First-principles data

Calculations on Ag3SnP7 [P21/m] (+1% biaxial strain in the (001) plane) with HSE06@PBE yield a computed band gap Eg of 1.2 eV.
Calculations on InGaNSb [P3m1] with PBEsol yield a lowest Γ-point phonon frequency excluding acoustic modes (imaginary reported as negative) of 51.85 cm⁻¹.
Calculations on Br6Cs2GaLi [#123] with SevenNet-l3i5 (machine-learned potential) yield a cell volume per atom of 34 Å³/atom.
With revPBE, we obtain for ordered AlP0.5As0.5 [#115] a computed band gap Eg of 1.3 eV.